Simulation summary

formula	space group	case	functional	remark	result
NiSi	Pnma	free-standing 0.77 nm thick (100) film, 12 atomic layers, both faces Si-terminated and cut 0.87 Å above the next Ni layer, with 5.4 O atoms/nm² adsorbed in an ordered layer on the top face	PBEsol on rescaled r2SCAN geometries	-	density of states at the Fermi level (per atom of the conductor) 0.411 states/(eV atom)
Cu3Al	Pmmn	randomly placed Cu atoms on Al sites, 6.2 per 100 lattice sites, or 25% of the Al sites	r2SCAN on PBEsol geometries	-	density of states at the Fermi level 0.28 states/(eV atom)
cubic Rh	Fm-3m, cubic	freestanding 3.04-nm-thick (100)-oriented thin film, 16-atomic-layer-thick film	PBEsol on rescaled r2SCAN geometries	-	density of states at the Fermi level 1.36 states/(eV atom)
cubic CoSi	P2₁3, cubic	freestanding 0.88-nm-thick (100)-oriented thin film, thickness 16 atomic layers, two mixed Co/Si surfaces, each cut 0.87 Å above the underlying Co/Si layer	DFT-r2SCAN	magnetic here, unlike the bulk, perhaps spuriously; functionals differ widely on its moments	density of states at the Fermi level 0.223 states/(eV atom)
cubic CoSi₂	Fm-3m, cubic	freestanding 1.64-nm-diameter nanowire oriented along the [100] direction, 90-atom Co₃₀Si₆₀ repeat unit	PBEsol on rescaled r2SCAN geometries	partly reconstructed from the ideal cut	density of states at the Fermi level 0.428 states/(eV atom)
cubic Al₃Sc	Pm-3m, cubic	site-exchange disorder, S_LRO = 0.49, versus 1 for the ordered crystal and 0 for random site occupancy	DFT-PBEsol	-	density of states at the Fermi level 0.57 states/(eV atom); energy above the perfect crystal 0.219 eV/atom
RhAl	Pm-3m	free-standing 1.05 nm thick (110) film, 5 atomic layers, with 8 H atoms/nm² adsorbed in an ordered layer on the top face	PBEsol on rescaled r2SCAN geometries	-	density of states at the Fermi level (per atom of the conductor) 0.286 states/(eV atom)
cubic Ta	Im-3m, cubic	freestanding 0.79-nm-diameter nanowire oriented along the [100] direction, 9 atoms in one repeat length	PBEsol on rescaled r2SCAN geometries	functionals differ widely on its moments; its moments gain little, and may vanish with more k-points	density of states at the Fermi level 1.43 states/(eV atom)